formula & functional & remark & result & experimental value \\
\hline
TaSi2 on 3C-SiC(001) & r2SCAN with HSE06 band edges & this method failed its lab check & electron barrier 0.26 eV; hole barrier 1.96 eV & TaSi2 on SiC (6H): Schottky barrier for electrons 1.8 eV ((000-1) face, n-type, C-face, as-deposited contact) \\
orthorhombic Si₂N₂O(110) on an antiperovskite K₃OI(110) substrate & r2SCAN+rVV10 & - & work of separation 1.47 J/m²; shortest distance across 1.58 Å; interface dipole 3.47 eV & - \\
crystalline Ta₃HfC₄ deposited on a-HfO₂ & r2SCAN with HSE06 band edges & a learned potential made the glass; doubtful & hole barrier 4.029 eV & - \\
hexagonal BN(0001) on a β-Zr₂N₂S(0001) substrate & r2SCAN+rVV10 & - & work of separation 0.68 J/m²; shortest distance across 1.58 Å; interface dipole -0.05 eV & - \\
RuAl(110) contact to 1L-ZrS₃ & r2SCAN+rVV10 with HSE06 band edges & the sheet didn't stay whole; this method failed a lab check: a barrier's change between two contacts, against spectra & electron barrier 0.409 eV; hole barrier 1.615 eV & - \\
4H-SiC(0001̄) with a Mg₂Au overlayer & DFT-r2SCAN & - & interface energy 1.62 J/m² & - \\
hexagonal MoSe₂(0001) grown on tetragonal Sr₂TiO₄(001) & r2SCAN+rVV10 with HSE06 band edges & - & valence offset (film less substrate) 0.18 eV; conduction offset (film less substrate) -1.95 eV & - \\
a-Zr₀.₉La₀.₁O₁.₉₅/SiGe stack & dielectric-dependent PBE0 & a learned potential made the glass; this method failed its lab check & calculated insulator gap 5.563 eV & - \\